First-principles data

Q: What does LDA give for tetragonal (P42/nmc) Hf₀.₅Zr₀.₅O₂ doped with 6.25 at.% Ti (cation basis) (epitaxially strained to the (001) plane of the polar phase at -1% biaxial strain, in its own lowest-energy orientation, single Hf₁₅Zr₁₅Ti₂O₆₄ SQS) (remark: not checked against measurements)?
A: The shortest pseudocubic lattice parameter is 4.926 angstrom, the intermediate edge length of the pseudocubic cell is 5.029 angstrom and the largest pseudocubic lattice parameter is 5.134 angstrom.

Task: estimate the r2SCAN+rVV10 result for Gd-doped m-Hf₀.₅Zr₀.₅O₂ (P21/c), 6.25 cat% Gd, with 1.56% compensating O vacancies (epitaxially strained to the (001) plane of the polar phase at -2% biaxial strain, in its own lowest-energy orientation, single Hf₁₅Zr₁₅Gd₂O₆₃ SQS) (remark: not checked against measurements).
Answer: shortest pseudocubic lattice parameter 4.957 angstrom, intermediate edge length of the pseudocubic cell 5.163 angstrom and largest pseudocubic lattice parameter 5.391 angstrom

Task: estimate the PBEsol result for t-phase ZrO₂ (space group P42/nmc) with 12.5 cation% Al and 12.5 cation% Ta (zero external stress, random alloy modelled by one Zr₂₄Al₄Ta₄O₆₄ SQS) (remark: not checked against measurements; the tetragonal cell is distorted, and is tetragonal only on average).
Answer: shortest pseudocubic lattice parameter 5.000 angstrom, intermediate edge length of the pseudocubic cell 5.033 angstrom and largest pseudocubic lattice parameter 5.226 angstrom

Task: estimate the r2SCAN result for monoclinic P21/c ZrO₂ with Ge replacing 6.25% of the cations, the Ge filling neighbouring cation planes one after another, normal to the polar phase's c axis (fully relaxed Zr₃₀Ge₂O₆₄ supercell) (remark: not checked against measurements).
Answer: shortest pseudocubic lattice parameter 5.139 angstrom, intermediate edge length of the pseudocubic cell 5.163 angstrom and largest pseudocubic lattice parameter 5.367 angstrom